DFT results

| formula | system | functional | remark | result |
|---|---|---|---|---|
| dried a-SiO₂ with strained, exposed Si atoms and 1.4 free OH groups per nm² | S atom (bonded to 2 H, and to Si of the surface) of intact adsorbed H2S, adsorbed at an areal density of 0.69/nm² | HSE06 ΔSCF on r²SCAN+rVV10 geometries | not checked against measurements; one small patch, and a learned potential made the glass; the surface is metastable, as it has a lower form | ΔEB(S 2p3/2) relative to S bound to 2 H in H₂S(g) 1.57 eV |
| the 180° domain wall on (110) in polar orthorhombic (Pca21) Hf0.5Zr0.5O2 | with the tetragonal pattern reversed and the polar layers in register, cations ordered in planes that alternate along c | r²SCAN+rVV10 | not checked against measurements | DW energy 163.5 mJ/m²; barrier to translate the whole wall by one step with each O remaining in its original cation tetrahedron 610.6 mJ/m²; electric field at which the rigid-wall migration barrier vanishes at 0 K, with oxygen staying inside its cation tetrahedron 40 MV/cm; change in polarization across the wall, with oxygen staying in its cation tetrahedron 107.8 μC/cm2; dilation across the domain wall -7 pm |